Computed values

We ran HSE06 ΔSCF on r2SCAN geometries on a substitutional silver atom (Ag_Ge) in diamond-cubic Ge (at the measured lattice, charge -3, atom: Ge with 1 Ag at 2.42 Å and 3 Ge at 2.43 Å, 2.4 Å from the defect) (remark: such values missed their lab check; one k-point can split like atoms by about 0.3 eV) and found that its core-level Ge 2p binding-energy shift (relative to the perfect crystal) is -1.34 eV.